Simulation summary

In-adatom-stabilized clean InN(0001)-(2×2) surface, neutral Be atom on In's site, lateral cell area of 1.30 nm²
functional: r2SCAN+rVV10
remark: this method missed its lab check; includes a rearrangement of the surface; the polar slab has an unscreened field; the reference's carrier lies at the surface, so it depends on that one's depth
E_seg(5→adatom) (negative = favourable): 0.95 eV